Calculated properties

Calculations on the reaction Al(hfac)Cl2* → Al(hfac)Cl* + Cl* on Al-terminated θ-CuAl2(001) (hfac: hexafluoroacetylacetonate) with RPBE//rev-vdW-DF2 (remark: this method puts whole depositions too far uphill) yield a reaction energy (each species adsorbed separately) of -0.35 eV.
With r2SCAN+rVV10//rev-vdW-DF2, we obtain for SiHF₂* dissociation to SiF₂* + H* at the (211) surface of iridium (remark: not checked against measurements) a reaction energy (each species adsorbed separately) of -1.51 eV.